Calculated properties

Calculations on the reaction As-As + HCl → As-Cl + H-As of one molecule with one As-As bond in non-crystalline As2Se3 (representative 2.5 Å As–As bond, attacked As with 2 Se + 1 As neighbours, leaving As with 2 Se + 1 As at 89° and 101° to the bond) with transition-state theory on r²SCAN+rVV10 (remark: not checked against measurements; a learned potential made the glass; may be several orders of magnitude too high; the highest of 2 saddles; no tunnelling or back reaction) yield a log10 of the rate constant in s⁻¹ from the pre-reaction complex at 25 °C of -2.4 and a common logarithm of the rate per bond in s⁻¹ at sorption equilibrium with 1 bar of gas at 25 °C of -13.3.

Calculations on an O atom (bonded to 2 Si at 1.62 to 1.65 Å with an angle of 134°; 3.0 Å from the defect's centre; 1.3 Å into the amorphous SiO2 from the interface) at a Si dangling bond (backed by three Si, a centre of the Pb family) with B in place of the Si (charge 0; 1.2 Å into the Si from the interface) in a stack of SiO2 on Si(001) (model 3) with HSE06 ΔSCF (remark: atoms' shifts narrowly missed their lab check; one small model of the interface) yield an O 1s XPS peak shift toward higher binding energy from the average position inside the amorphous SiO2 before the defect is introduced of -0.80 eV.

Calculations on thermal ALD of Ir on Ir(211) using Ir(acac)3 and NH3 (doses: 10 Pa for 2 s then 100 Pa for 10 s, with 5 s purges, acac: acetylacetonate) with a mean-field microkinetic model on rev-vdW-DF2 (worse than guessing on published processes) (remark: this model missed its lab check; every site acts as a step edge in the model; the model has no sink for the precursor's carbon, so any that stays limits growth; self-limited growth) yield a net growth per cycle (GPC) of Ir at 300 °C of 0.74 atoms/nm² and a net growth per cycle (GPC) of Ir at 400 °C of 0.70 atoms/nm².

Calculations on H transfer from adsorbed CH3CCH3 to the Mo/Si-terminated tetragonal MoSi2(110) surface to give CH3CCH2* and H* with harmonic transition-state theory on RPBE//rev-vdW-DF2 yield a decadic logarithm of the forward rate coefficient in s⁻¹ at 200 °C of 7.2, a decadic logarithm of the forward rate coefficient in s⁻¹ at 300 °C of 8.2, a decadic logarithm of the forward rate coefficient in s⁻¹ at 400 °C of 8.9 and a log10 of the site-normalized backward rate constant in s⁻¹ at unit coverages, 300 °C of 8.7.

With r2SCAN, we obtain for an O atom (bonded to 3 In and 1 Ga; 3.81 Å from the defect) at an O vacancy holding one H (charge +1; as H on metal; the missing O was bonded to 1 In and 2 Ga; nearest metals Ga at 1.7 Å, In at 2.0 Å, Ga at 2.6 Å, Ga at 3.3 Å and In at 3.4 Å) in amorphous In-Ga-O with In:Ga = 1:2 (remark: not checked against measurements; a learned potential made the glass; without the cell's charged background, about 0.2 eV higher per unit of positive charge; with the core hole its sign may differ) an initial-state O 1s core-level shift (CLS) from the mean O binding energy in the defect-free film of 0.74 eV and a change in the atom's initial-state O 1s binding energy on introducing the defect of 0.10 eV.

With DD-r²SCAN, we obtain for Ge on Al's site next to a vacancy of O in α-Al2O3 (R-3c) (net spin 0 μB at charge +3 and 1 μB at charge +2, in a metastable form at charge +2) (remark: one charge is never the lowest (negative U); the pair isn't bound at some charges) a generalised configuration coordinate offset ΔQ between the +3 and +2 charge states of 2.09 amu^½ Å and a ΔR_max between charge states +3 and +2 of 0.17 Å.

Calculations on the N_O–C_O pair in baddeleyite (zirconium(IV) oxide) (charge state +3, at the O site coordinated by 3 Zr at 2.05–2.16 Å) with r2SCAN yield a net Bader charge of one oxygen atom located 3.8 Å from the centre of the defect of -1.32 e and a net Bader charge of one oxygen atom located 4.0 Å from the centre of the defect of -1.33 e.

Calculations on an O atom (bonded to 2 Ga and 1 Zn; 3.98 Å from the defect) at an O vacancy (charge +2; the missing O was bonded to 2 Ga and 1 Zn; nearest metals Zn at 2.2 Å, Ga at 2.4 Å, Ga at 2.9 Å, Zn at 3.3 Å and Ga at 3.3 Å) in amorphous Ga-Zn-O with Ga:Zn = 5:1 with HSE06 on r²SCAN geometries (remark: such values missed their lab check; a learned potential made the glass; includes a lasting rearrangement of the glass) yield a ¹⁷O C_Q of 4.83 MHz.

With HSE06-D3(BJ)//r²SCAN+rVV10, we obtain for the reaction O-Ti(OEt)3* + H → O-Ti(OEt)2* + EtOH (ligand's removal by a hydrogen atom; following O-H* + Ti(OEt)4 → O-Ti(OEt)3* + EtOH; the grafted Ti is bonded to one O of the surface) on low-cristobalite SiO2(101) carrying 4.9 single (Q³) SiOH groups per 100 Å² (1.63 nm² surface cell) (remark: not checked against measurements) a ΔE‡ relative to the adsorbed reactants of 0.24 eV, an energy of the transition state with respect to the infinitely separated reactants of 0.25 eV, a reverse barrier height measured from the adsorbed product state of 1.45 eV and an overall energy barrier including desorption (largest rise from any state to a subsequent one) of 0.70 eV.

Calculations on gaseous Rh(MeCp)(cod) (name: (1,5-cyclooctadiene)(methylcyclopentadienyl)rhodium) with binary-encounter-Bethe (BEB) theory on G0W0 levels//ωB97X-D3(BJ) (remark: not checked against measurements) yield a total electron ionization cross section at 50 eV of 43.7 Å², a total electron ionization cross section at 70 eV of 45.5 Å², a total electron ionization cross section at 100 eV of 43.9 Å², a total electron ionization cross section at 200 eV of 34.5 Å², a total electron ionization cross section at 500 eV of 20.1 Å² and a total electron ionization cross section at 1000 eV of 12.2 Å².

Calculations on the close-packed B-type step (triangular microfacet) on the (111) surface of platinum (Pt) (Fm-3m) (no reconstruction, monolayer-high, from the (553) vicinal surface with 10.4 Å wide terraces) with RPBE on rescaled PBEsol geometries (remark: the same calculation in r2SCAN+rVV10 missed its lab check) yield a step formation energy E_step per unit cell along the step of 203 meV and an E_step per unit length of 72.0 meV/Å.

Calculations on a bilayer of GaSe-type Ga2SSe (S-Ga-Ga-Se from the bottom) in AbbA BccB stacking (stacking written from the bottom layer up, anion sites capitalized) with HSE06 on r²SCAN+rVV10 geometries (remark: not checked against measurements) yield a valence band maximum at 0.16 of the way from Γ to M relative to the upper vacuum level of -6.020 eV, a projected weight of the highest-energy valence band state on layer 1 from the bottom of 63 %, a projected weight of the highest-energy valence band state on layer 2 from the bottom of 37 %, a conduction band minimum at M relative to the top vacuum level of -3.433 eV, a fraction of the CBM probability density in layer 1 from the bottom of 18 % and a fraction of the CBM probability density in layer 2 from the bottom of 82 %.

Calculations on randomly placed Br atoms on Ta sites in Ta (Im-3m) (3.0 per 100 lattice sites) with PBEsol yield a crystallographic density D_x of 16.8 g cm⁻³ and a ΔV/V_0 vs. the defect-free crystal with equal site count (uncertainty ≥ 0.5 percentage points) of 0.3 %.

With r2SCAN, we obtain for wurtzite-type AlN with magnesium substituted on 16.7% and silicon on 16.7% of the cation sites ((0001) film, biaxial strain ε = +3%, one Al32Mg8Si8N48 quasirandom cell, lowest-lying unconstrained +P to −P path found, 48 f.u.) (remark: not checked against measurements) a polarisation switching barrier of 72.6 meV per formula unit.

With PBEsol on r²SCAN geometries, we obtain for the recoil ejection of Hf from the surface of hydroxylated monoclinic HfO2(-111), with 2.3 terminal OH, 2.3 bridging OH and 2.3 H2O per nm² (kick along the outward normal to the Hf atom, which has 6 Hf-O bonds to the surface and lies 2.31 Å below the highest atom, 1.31 nm² cell at 0 K) (remark: not checked against measurements) an unrelaxed binding energy of Hf (cost of removal as a neutral atom, all atoms fixed) of 24.89 eV.

With PBEsol on HSE06 geometries, we obtain for an Ag_Ga center in beta-gallium sesquioxide (C2/m) (charge +1, spin 1/2, on the Ga site with 6 O at a mean 2.00 Å, about C1 symmetry, nucleus: Ga with 6 O at 1.93 to 2.04 Å, 4.97 Å from the atom with the most spin) (remark: the isotropic part lacks core polarization) a gallium-69 contact hyperfine constant of -19.3 MHz and a b(⁶⁹Ga) (axial hf term, A∥ = a + 2b) of 0.66 MHz.

With optB88-vdW on rev-vdW-DF2 geometries, we obtain for an ordered monolayer of the amine C12H27N (R-NH2 → RNH2*, R = dodecyl) on bare Ag(111) (5.56 molecules per nm², 2 per cell) (remark: not checked against measurements; noisy by about 0.05 eV) a substrate work function before coating of 4.79 eV.

With transition-state theory on PBEsol with r²SCAN+rVV10's prefactor, we obtain for Au/Al(110) (single adatom) (remark: the same calculation in r2SCAN+rVV10 missed its lab check on barriers; the prefactor is assumed, and may be tenfold off) an adatom-surface atom exchange rate per path at 25 °C of 37000 s⁻¹, an adatom-surface atom exchange rate per path at 100 °C of 1.4e+06 s⁻¹, an adatom-surface atom exchange rate per path at 250 °C of 8.2e+07 s⁻¹ and an adatom-surface atom exchange rate per path at 400 °C of 7.9e+08 s⁻¹.

With G0W0@ωB97X-D3(BJ)//ωB97X-D3(BJ), we obtain for gaseous TiH3(SH) (name: trihydrido(sulfanyl)titanium) (remark: not checked against measurements) a BE of occupied level 1 (levels counted from the highest, degeneracies grouped) of 10.6 eV, a BE of occupied level 2 (levels counted from the highest, degeneracies grouped) of 11.3 eV, a BE of occupied level 3 (levels counted from the highest, degeneracies grouped) of 11.3 eV, a BE of occupied level 4 (levels counted from the highest, degeneracies grouped) of 12.2 eV, a BE of occupied level 5 (levels counted from the highest, degeneracies grouped) of 14.5 eV and a BE of occupied level 6 (levels counted from the highest, degeneracies grouped) of 22.4 eV.

With r2SCAN, we obtain for Li on Zn's site next to N on O's site in InGaZnO4 (P2/m) (with its cations ordered, on the O site with 2 Ga + 2 Zn neighbours at a mean 2.03 Å, net spin 0 μB at charge 0 and 1 μB at charge -1, in a metastable form at charge 0) (remark: one charge is never the lowest (negative U); a lower electronic state was found; one charge would lose its carrier to a band; this method missed its lab check) a charge-state transition level (0/-) referenced to the VBM of -0.27 eV and a charge-state transition level (0/-) under the CBM of 2.06 eV.

With r²SCAN on HSE06 geometries, we obtain for the F_O–C_O pair in hafnium zirconate (HfZrO4) (Pc) (polar orthorhombic phase, Hf and Zr in alternate (001) planes, charge 0, spin 1/2, on the O site with 1 Hf and 2 Zr at a mean 2.11 Å and the O site with 2 Hf and 2 Zr at a mean 2.19 Å, about C1 symmetry, nucleus: O with 2 Zr at 2.13 to 2.25 Å and 2 Hf at 2.15 to 2.25 Å, 2.55 Å from the atom with the most spin) (remark: this charge is never the stable one) an oxygen-17 quadrupole coupling constant (QCC) of -1.21 MHz and an integrated spin magnetization in the atom's Voronoi volume of 0.060 electrons.

Calculations on an O atom (bonded to 1 N at 1.50 Å and 2 Si at 1.71 to 1.77 Å; bonded to the added N; 1.4 Å into the amorphous SiO2 from the interface) at an O vacancy with added N (charge +1; 1.6 Å into the amorphous SiO2 from the interface) in a stack of bilayer model 2 of a-SiO2 on top of a-InGaZnO4 with PBEsol ΔSCF on HSE06 geometries (remark: atoms' shifts narrowly missed their lab check; one small model of the interface; a final state kept from drawing electrons into an empty level) yield an E_B(O 1s, with defect) − E_B(O 1s, same atom without defect) of 2.78 eV, an O 1s core-level shift in the initial-state approximation, with respect to the same atom in the absence of the defect of 3.12 eV and a screening part of the defect-induced O 1s core-level shift (same atom, with vs. without the defect) of -0.34 eV.

With PBEsol ΔSCF on r²SCAN geometries, we obtain for the Va_P–Mg_Ga pair in gallium monophosphide (GaP) (charge +2, atom: P with 3 Ga at 2.32 to 2.36 Å and 1 Mg at 2.41 Å, 2.4 Å from the defect) (remark: such values missed their lab check, which had only other elements; one k-point can split like atoms by about 0.3 eV) a P 2p binding energy shift with respect to the pristine bulk of 0.02 eV.

With RPBE//rev-vdW-DF2, we obtain for H loss from Ta(CH3)3Cl2* to give Ta(CH2)(CH3)2Cl2* and H* on the Al-terminated (110) facet of Al3Ta already carrying 17.2 Al adatoms per nm² (1.4 nm² surface supercell) (remark: the barrier may be too high, as the path starts above the reactants' lowest state; a lower path, on which other bonds change too, may exist; it binds differently on the clean surface) a difference in gas-referenced transition-state energy between the covered and clean surfaces (covered − clean) of 0.75 eV.